Relaxed structures from a DFT study of atomic F adsorbed on Si-terminated MnP-type RhSi(011) (axes b < a < c) precovered with 10.1 F per nm²

They can include metastable forms and reference structures, such as a clean host or a free molecule. Learned potentials proposed many of the starting structures, and made any amorphous part.

A slab (F17Rh48Si48), relaxed in rev-vdW-DF2 with the first 48 atoms held:
113
Lattice="13.2151 0 0 -5.5688 11.9845 0 0 0 22.5" pbc="T T F"
Si 12.645 1.027 6
Si 5.431 1.414 6
Si 7.949 4.023 6
Si 0.735 4.41 6
Si 3.253 7.019 6
Si 9.255 7.406 6
Si -1.443 10.016 6
Si 4.559 10.403 6
Rh 10.353 0.718 6.726
Rh 1.421 2.201 6.726
Rh 5.657 3.714 6.726
Rh 9.94 5.197 6.726
Rh 0.961 6.71 6.726
Rh 5.244 8.194 6.726
Rh -3.735 9.707 6.726
Rh 0.548 11.19 6.726
Rh 3.475 0.243 6.992
Rh 7.711 1.756 6.992
Rh -1.221 3.239 6.992
Rh 3.015 4.752 6.992
Rh 7.298 6.235 6.992
Rh -1.681 7.748 6.992
Rh 2.602 9.231 6.992
Rh 6.838 10.744 6.992
Si 3.701 2.543 7.718
Si 9.702 2.93 7.718
Si -0.995 5.539 7.718
Si 5.006 5.926 7.718
Si 7.524 8.535 7.718
Si 0.31 8.922 7.718
Si 2.828 11.531 7.718
Si -4.386 11.918 7.718
Si 0.161 2.173 8.795
Si 6.162 2.559 8.795
Si 8.68 5.169 8.795
Si 1.466 5.556 8.795
Si 3.984 8.165 8.795
Si -3.23 8.552 8.795
Si -0.712 11.161 8.795
Si 5.289 11.548 8.795
Rh 6.848 0.35 9.521
Rh 11.084 1.863 9.521
Rh 2.152 3.346 9.521
Rh 6.388 4.859 9.521
Rh -2.544 6.343 9.521
Rh 1.692 7.856 9.521
Rh 5.975 9.339 9.521
Rh -3.004 10.852 9.521
Rh 4.223 1.387 9.736
Rh -0.48 4.369 9.74
Rh 8.046 7.368 9.709
Rh -0.966 8.898 9.733
Rh 8.445 2.934 9.799
Rh 3.723 5.888 9.758
Rh 3.373 10.398 9.77
Rh 7.589 11.931 9.787
Si 5.744 7.063 10.439
Si 9.118 0.736 10.502
Si 1.962 1.102 10.514
Si 10.471 4.106 10.476
Si -0.265 6.694 10.489
Si 8.254 9.677 10.499
Si 1.067 10.076 10.475
Si 4.443 3.702 10.552
Si 11.681 0.71 11.639
Si 0.812 3.385 11.641
Si 6.961 3.674 11.625
Si 9.425 6.369 11.619
Si -2.442 9.743 11.621
Si 5.507 0.552 11.656
Si 2.259 6.682 11.698
Si 4.712 9.346 11.685
Rh 11.729 3.003 12.139
Rh 3.209 0.013 12.204
Rh 2.817 4.386 12.193
Rh 7.086 6.112 12.163
Rh -1.757 7.513 12.239
Rh 2.342 8.992 12.165
Rh 6.763 10.379 12.197
Rh 7.697 1.354 12.348
Rh 9.151 4.154 12.349
Rh 0.68 1.148 12.415
Rh 4.549 7.141 12.393
Rh -0.184 10.164 12.406
Rh 4.2 11.566 12.356
Rh 0.301 5.705 12.463
Rh 8.833 8.585 12.472
Rh 5.051 2.835 12.595
Si 0.425 7.993 13.296
Si 6.584 8.18 13.314
Si -3.807 10.653 13.668
Si 1.23 11.536 13.742
Si 5.827 4.853 13.754
F 10.284 2.7 14.219
Si 9.062 1.581 14.274
Si 2.528 3.432 14.307
Si -2.139 6.381 14.268
F 1.385 2.223 14.392
F 9.737 5.43 14.387
F -5.09 11.368 14.423
F -1.019 5.244 14.628
F 2.326 10.651 14.56
F 9.998 0.299 14.686
F 4.682 5.587 14.655
F 5.913 0.173 14.93
F 3.804 2.587 14.874
F 6.811 4.309 14.907
F 0.641 7.932 14.888
F 6.399 8.345 14.902
F -2.925 10.22 14.941
F 2.078 4.384 15.501
F 8.31 1.944 15.623
F -2.252 7.291 15.565

A slab (F17Rh48Si48), relaxed in rev-vdW-DF2 with the first 48 atoms held:
113
Lattice="13.2151 0 0 -5.5688 11.9845 0 0 0 22.5" pbc="T T F"
Si 12.645 1.027 6
Si 5.431 1.414 6
Si 7.949 4.023 6
Si 0.735 4.41 6
Si 3.253 7.019 6
Si 9.255 7.406 6
Si -1.443 10.016 6
Si 4.559 10.403 6
Rh 10.353 0.718 6.726
Rh 1.421 2.201 6.726
Rh 5.657 3.714 6.726
Rh 9.94 5.197 6.726
Rh 0.961 6.71 6.726
Rh 5.244 8.194 6.726
Rh -3.735 9.707 6.726
Rh 0.548 11.19 6.726
Rh 3.475 0.243 6.992
Rh 7.711 1.756 6.992
Rh -1.221 3.239 6.992
Rh 3.015 4.752 6.992
Rh 7.298 6.235 6.992
Rh -1.681 7.748 6.992
Rh 2.602 9.231 6.992
Rh 6.838 10.744 6.992
Si 3.701 2.543 7.718
Si 9.702 2.93 7.718
Si -0.995 5.539 7.718
Si 5.006 5.926 7.718
Si 7.524 8.535 7.718
Si 0.31 8.922 7.718
Si 2.828 11.531 7.718
Si -4.386 11.918 7.718
Si 0.161 2.173 8.795
Si 6.162 2.559 8.795
Si 8.68 5.169 8.795
Si 1.466 5.556 8.795
Si 3.984 8.165 8.795
Si -3.23 8.552 8.795
Si -0.712 11.161 8.795
Si 5.289 11.548 8.795
Rh 6.848 0.35 9.521
Rh 11.084 1.863 9.521
Rh 2.152 3.346 9.521
Rh 6.388 4.859 9.521
Rh -2.544 6.343 9.521
Rh 1.692 7.856 9.521
Rh 5.975 9.339 9.521
Rh -3.004 10.852 9.521
Rh 4.218 1.385 9.739
Rh 3.73 5.893 9.749
Rh -0.966 8.905 9.743
Rh 3.355 10.375 9.735
Rh 8.452 2.932 9.764
Rh -0.478 4.377 9.761
Rh 8.062 7.409 9.752
Rh 7.578 11.925 9.765
Si 5.74 7.076 10.444
Si 9.132 0.703 10.478
Si 1.943 1.118 10.498
Si 4.429 3.702 10.537
Si 10.457 4.096 10.512
Si -0.258 6.7 10.496
Si 8.266 9.714 10.527
Si 1.058 10.084 10.494
Si 6.915 3.704 11.589
Si 9.446 6.349 11.647
Si 5.505 0.57 11.682
Si 11.704 0.73 11.656
Si 0.828 3.37 11.661
Si 2.264 6.729 11.703
Si 4.701 9.396 11.694
Si -2.437 9.745 11.655
Rh 11.759 3.025 12.146
Rh 3.242 0.005 12.166
Rh 7.655 1.456 12.195
Rh 2.79 4.442 12.169
Rh 7.098 6.093 12.163
Rh 2.364 9.034 12.174
Rh 6.732 10.389 12.195
Rh -1.74 7.513 12.252
Rh 0.723 1.144 12.417
Rh 9.095 4.039 12.406
Rh 4.558 7.16 12.395
Rh 8.832 8.497 12.437
Rh 0.32 5.735 12.485
Rh -0.149 10.199 12.455
Rh 4.198 11.735 12.457
Rh 5.017 2.869 12.6
Si 0.451 8.022 13.32
Si 6.574 8.182 13.309
Si 9.507 1.82 13.739
Si 1.424 11.587 13.67
Si 5.918 4.822 13.782
F 11.031 2.386 14.201
F 9.879 5.232 14.336
Si -2.123 6.362 14.273
Si -3.152 11.406 14.281
Si 2.392 3.953 14.429
F -3.789 9.885 14.396
F 2.622 10.761 14.439
F 1.099 0.281 14.737
F 1.051 3.096 14.717
F 4.861 5.608 14.727
F -0.91 5.395 14.761
F 6.205 0.235 14.916
F 6.92 4.195 14.877
F 0.622 7.983 14.919
F 6.464 8.353 14.904
F 3.553 2.968 14.999
F 8.923 1.705 15.226
F 2.27 5.178 15.439
F -2.471 7.291 15.516
F -2.174 11.473 15.532

A slab (F17Rh48Si48), relaxed in rev-vdW-DF2 with the first 48 atoms held:
113
Lattice="13.2151 0 0 -5.5688 11.9845 0 0 0 22.5" pbc="T T F"
Si 12.645 1.027 6
Si 5.431 1.414 6
Si 7.949 4.023 6
Si 0.735 4.41 6
Si 3.253 7.019 6
Si 9.255 7.406 6
Si -1.443 10.016 6
Si 4.559 10.403 6
Rh 10.353 0.718 6.726
Rh 1.421 2.201 6.726
Rh 5.657 3.714 6.726
Rh 9.94 5.197 6.726
Rh 0.961 6.71 6.726
Rh 5.244 8.194 6.726
Rh -3.735 9.707 6.726
Rh 0.548 11.19 6.726
Rh 3.475 0.243 6.992
Rh 7.711 1.756 6.992
Rh -1.221 3.239 6.992
Rh 3.015 4.752 6.992
Rh 7.298 6.235 6.992
Rh -1.681 7.748 6.992
Rh 2.602 9.231 6.992
Rh 6.838 10.744 6.992
Si 3.701 2.543 7.718
Si 9.702 2.93 7.718
Si -0.995 5.539 7.718
Si 5.006 5.926 7.718
Si 7.524 8.535 7.718
Si 0.31 8.922 7.718
Si 2.828 11.531 7.718
Si -4.386 11.918 7.718
Si 0.161 2.173 8.795
Si 6.162 2.559 8.795
Si 8.68 5.169 8.795
Si 1.466 5.556 8.795
Si 3.984 8.165 8.795
Si -3.23 8.552 8.795
Si -0.712 11.161 8.795
Si 5.289 11.548 8.795
Rh 6.848 0.35 9.521
Rh 11.084 1.863 9.521
Rh 2.152 3.346 9.521
Rh 6.388 4.859 9.521
Rh -2.544 6.343 9.521
Rh 1.692 7.856 9.521
Rh 5.975 9.339 9.521
Rh -3.004 10.852 9.521
Rh 4.227 1.387 9.733
Rh 8.453 2.927 9.744
Rh 8.067 7.4 9.732
Rh -0.974 8.9 9.731
Rh 3.362 10.378 9.667
Rh -0.48 4.376 9.767
Rh 3.753 5.928 9.787
Rh 7.558 11.892 9.834
Si 9.126 0.677 10.446
Si 5.771 7.115 10.399
Si 1.061 10.085 10.413
Si 1.956 1.12 10.483
Si 4.426 3.705 10.535
Si 10.455 4.096 10.522
Si -0.258 6.699 10.504
Si 8.246 9.712 10.54
Si 6.915 3.708 11.577
Si 9.438 6.35 11.64
Si 5.531 0.581 11.738
Si 11.764 0.562 11.739
Si 0.806 3.372 11.689
Si 2.308 6.744 11.743
Si -2.484 9.755 11.658
Rh 3.265 0.02 12.143
Rh 7.675 1.508 12.142
Rh 11.727 2.916 12.118
Rh 7.064 6.08 12.13
Rh 6.258 10.006 12.104
Rh 2.781 4.46 12.163
Rh -1.761 7.529 12.242
Rh 2.366 9.116 12.206
Rh 4.593 7.465 12.327
Rh -0.194 10.164 12.345
Rh 0.737 1.139 12.403
Rh 9.1 4.049 12.42
Rh 8.785 8.489 12.406
Rh 0.328 5.767 12.498
Rh 4.119 11.739 12.539
Rh 5.017 2.87 12.599
Si 0.463 8.059 13.289
Si 1.733 11.297 13.257
Si 6.676 8.003 13.437
Si 4.321 9.537 13.437
Si 9.494 1.875 13.743
Si 5.939 4.804 13.788
F 11.044 2.313 14.23
F 9.902 5.241 14.34
Si -2.141 6.415 14.282
Si -3.12 11.48 14.264
Si 2.346 4.029 14.432
F -3.867 10.023 14.398
F 1.218 0.473 14.733
F 0.969 3.244 14.74
F 4.893 5.574 14.741
F -0.907 5.515 14.828
F 1.567 11.399 14.849
F 6.964 4.176 14.86
F 0.589 8.09 14.889
F 3.469 3.005 15.006
F 6.764 8.085 15.032
F 4.314 9.616 15.038
F 8.842 1.847 15.202
F 2.291 5.28 15.418
F -2.567 7.367 15.484
F -2.095 11.496 15.481

A slab (F16Rh48Si48), relaxed in rev-vdW-DF2 with the first 48 atoms held:
112
Lattice="13.2151 0 0 -5.5688 11.9845 0 0 0 22.5" pbc="T T F"
Si 12.645 1.027 6
Si 5.431 1.414 6
Si 7.949 4.023 6
Si 0.735 4.41 6
Si 3.253 7.019 6
Si 9.255 7.406 6
Si -1.443 10.016 6
Si 4.559 10.403 6
Rh 10.353 0.718 6.726
Rh 1.421 2.201 6.726
Rh 5.657 3.714 6.726
Rh 9.94 5.197 6.726
Rh 0.961 6.71 6.726
Rh 5.244 8.194 6.726
Rh -3.735 9.707 6.726
Rh 0.548 11.19 6.726
Rh 3.475 0.243 6.992
Rh 7.711 1.756 6.992
Rh -1.221 3.239 6.992
Rh 3.015 4.752 6.992
Rh 7.298 6.235 6.992
Rh -1.681 7.748 6.992
Rh 2.602 9.231 6.992
Rh 6.838 10.744 6.992
Si 3.701 2.543 7.718
Si 9.702 2.93 7.718
Si -0.995 5.539 7.718
Si 5.006 5.926 7.718
Si 7.524 8.535 7.718
Si 0.31 8.922 7.718
Si 2.828 11.531 7.718
Si -4.386 11.918 7.718
Si 0.161 2.173 8.795
Si 6.162 2.559 8.795
Si 8.68 5.169 8.795
Si 1.466 5.556 8.795
Si 3.984 8.165 8.795
Si -3.23 8.552 8.795
Si -0.712 11.161 8.795
Si 5.289 11.548 8.795
Rh 6.848 0.35 9.521
Rh 11.084 1.863 9.521
Rh 2.152 3.346 9.521
Rh 6.388 4.859 9.521
Rh -2.544 6.343 9.521
Rh 1.692 7.856 9.521
Rh 5.975 9.339 9.521
Rh -3.004 10.852 9.521
Rh 4.229 1.391 9.712
Rh 8.456 2.932 9.742
Rh 8.064 7.385 9.704
Rh -0.975 8.902 9.731
Rh 3.363 10.379 9.664
Rh -0.48 4.38 9.753
Rh 3.757 5.932 9.782
Rh 7.548 11.878 9.793
Si 9.129 0.676 10.446
Si 5.773 7.116 10.395
Si 1.063 10.084 10.404
Si 1.949 1.105 10.49
Si 4.425 3.703 10.538
Si 10.461 4.096 10.519
Si -0.259 6.698 10.513
Si 8.254 9.705 10.527
Si 6.921 3.723 11.585
Si 9.457 6.353 11.638
Si 5.569 0.596 11.722
Si 11.773 0.558 11.724
Si 0.822 3.46 11.703
Si 2.319 6.768 11.74
Si -2.493 9.784 11.715
Rh 3.311 0.07 12.111
Rh 7.695 1.525 12.144
Rh 11.756 2.916 12.107
Rh 7.076 6.094 12.122
Rh 6.284 10.03 12.104
Rh 2.809 4.497 12.181
Rh 2.385 9.136 12.201
Rh 4.612 7.477 12.331
Rh -1.752 7.55 12.257
Rh -0.183 10.182 12.333
Rh 0.723 1.199 12.432
Rh 9.114 4.056 12.419
Rh 8.791 8.479 12.386
Rh 0.341 5.804 12.523
Rh 4.133 11.758 12.546
Rh 5.025 2.882 12.603
Si 0.478 8.096 13.294
Si 1.742 11.311 13.252
Si 6.702 8.021 13.435
Si 4.343 9.555 13.431
Si 9.512 1.899 13.743
Si 5.909 4.847 13.773
Si -3.438 11.942 14.045
F 11.066 2.322 14.233
F 9.904 5.26 14.349
Si -2.129 6.42 14.284
Si 2.395 4.077 14.456
F -4.272 10.631 14.5
F 4.871 5.662 14.706
F 1.102 3.157 14.777
F -0.898 5.505 14.82
F 1.572 11.414 14.846
F 6.91 4.223 14.87
F 0.595 8.141 14.895
F 6.793 8.095 15.029
F 4.336 9.63 15.033
F 3.605 3.2 15.082
F 8.856 1.882 15.201
F 2.549 0.595 15.44
F 2.198 5.347 15.399
F -2.532 7.374 15.495
